Computed values

MS2 gives HfMoCN [R3m] (remark: doubtful: it includes the strain energy of another functional's geometry) a formation energy of -0.77 eV/atom.

LDA gives SnCoAg2O4 [C2/m] (FM) (remark: doubtful: it includes the strain energy of another functional's geometry) a formation energy of -1.02 eV/atom.

PBE+U gives Pd20Eu3As6 [Fm-3m] a formation energy of -0.52 eV/atom.

PBE predicts that ordered Sr0.5Ca0.5TiO3 [Pmm2] (remark: doubtful: it includes the strain energy of another functional's geometry) has a formation energy of -3.13 eV/atom.

TPSS predicts that ZrSiC2 [R3m] (remark: doubtful: it includes the strain energy of another functional's geometry) has a formation energy of -0.06 eV/atom.

LDA gives Zn2MgSe3 [P3m1] a formation energy of -0.83 eV/atom.

PET-OMat-S (machine-learned potential) predicts that VTiS4 [P-3m1] (remark: doubtful: it includes the strain energy of another functional's geometry) has a formation energy of -1.03 eV/atom.

RPBE+D3 predicts that HAsS3 [R-3] (remark: doubtful: it includes the strain energy of another functional's geometry) has a formation energy of 0.26 eV/atom.